{"compound": "hexafluoroacetylacetone (enol) adsorbed on bare Co(0001)", "system": "coverage 0.68 per nm², intact", "method": "rev-vdW-DF2", "minimum C-Co distance between adsorbate C and surface Co [Å]": 1.96}